the ligand-exchange pathway from HfF4 + AlH(CH3)2 to HfHF3 + Al(CH3)2F in the gas phase was studied in ωB97X-D3(BJ), where its Hf-H distance (new bond, first product) equals 1.85 Å, its Hf-H Mayer BO (bond formed, product 1) equals 0.97, its Hirshfeld charge of Hf in the first product equals 0.96 e, its d(Al–F) of the new bond in the second product equals 1.67 Å, its Mayer's bond order for the new aluminum-fluorine bond in the second-listed product equals 1.06 and its Hirshfeld atomic charge of Al in the second reaction product equals 0.65 e.

gaseous HfHF2⁺ (singlet, cation of: difluorohydridohafnium) was studied in ωB97X-D3(BJ), where its distance between Hf and H equals 1.795 Å, its hafnium–fluorine distance (centre to ligand) equals 1.836 Å, its F–Hf–F interatomic angle equals 109 deg and its F–Hf–H valence angle equals 104 deg.